r²SCAN run on tetragonal WMo2Cr [No. 99], (110) surface, thickness t = 4.3 Å finished: electronic density of states near the Fermi level (within about 0.2 eV) = 1.120 states/eV per atom
GGA-PBEsol run on Nb6PtGa [I4/mmm], (100) surface, 4.8 Å film finished: electronic density of states near the Fermi level (within about 0.2 eV) = 1.164 states/eV per atom
HSE run on hexagonal ZrCoC [No. 189], (10-10) surface, thickness t = 20.6 Å (remark: doubtful: the cells may be in different spin or electronic states, so their differences needn't come from the stated change) finished: electronic density of states near the Fermi level (within about 0.2 eV) = 0.152 states/eV per atom, spin polarization near the Fermi level = 54.82 %, maximum local spin moment = 1.839 μB
optB88-vdW run on PtTe [P42/mmc], (101) surface, 13.6 Å film (remark: doubtful) finished: electronic density of states near the Fermi level (within about 0.2 eV) = 0.090 states/eV per atom
GGA-PBEsol run on rhombohedral Hf2ZrVN4 [No. 160], (11-20) surface, thickness t = 7.9 Å finished: electronic density of states near the Fermi level (within about 0.2 eV) = 0.551 states/eV per atom
r²SCAN+D3(BJ)-ATM run on tetragonal MgSc4Ag5 [No. 123] finished: electronic density of states near the Fermi level (within about 0.2 eV) = 0.696 states/eV per atom
HISS run on Ca2Pd3 [P4/mbm], (100) surface, 10.5 Å film finished: electronic density of states near the Fermi level (within about 0.2 eV) = 0.269 states/eV per atom
HSE run on monoclinic AuIn8Bi2 [No. 12], (001) surface, thickness t = 14.5 Å (remark: doubtful) finished: electronic density of states near the Fermi level (within about 0.2 eV) = 0.290 states/eV per atom
WC run on VPd3 [P63/mmc], (0001) surface, 8.8 Å film finished: electronic density of states near the Fermi level (within about 0.2 eV) = 0.847 states/eV per atom, spin polarization near the Fermi level = 58.98 %, maximum local spin moment = 1.508 μB
GGA-PBEsol run on Pd4Cu3Ga2, (10-10) film, about 7 Å thick (on the ordered crystal's own axes), with Ag for the outermost Cu finished: electronic density of states near the Fermi level (within about 0.2 eV) = 0.391 states/eV per atom
r²SCAN+rVV10 run on L12 Fe3Ga, (311) surface, thickness t = 6.5 Å finished: electronic density of states near the Fermi level (within about 0.2 eV) = 0.657 states/eV per atom, spin polarization near the Fermi level = -43.76 %, maximum local spin moment = 3.011 μB
optB88-vdW run on monoclinic Sr6GeN2 [No. 12], (010) surface, thickness t = 5.3 Å finished: electronic density of states near the Fermi level (within about 0.2 eV) = 0.487 states/eV per atom
GGA-PBEsol run on hexagonal Ir5Co [No. 189], (10-10) surface, thickness t = 4.0 Å (remark: not the ground state) finished: electronic density of states near the Fermi level (within about 0.2 eV) = 1.363 states/eV per atom, spin polarization near the Fermi level = -33.34 %
HSE run on monoclinic Mn3Ga2Al2 [No. 12], (100) surface, thickness t = 12.1 Å finished: electronic density of states near the Fermi level (within about 0.2 eV) = 0.402 states/eV per atom, spin polarization near the Fermi level = -43.63 %, maximum local spin moment = 4.113 μB
r²SCAN run on tetragonal RuCoNi [No. 107], (110) surface, thickness t = 10.8 Å finished: electronic density of states near the Fermi level (within about 0.2 eV) = 0.947 states/eV per atom, spin polarization near the Fermi level = -17.24 %, maximum local spin moment = 2.103 μB
r²SCAN+SOC run on orthorhombic MoPd2 [No. 63], (100) surface, thickness t = 4.1 Å finished: electronic density of states near the Fermi level (within about 0.2 eV) = 1.235 states/eV per atom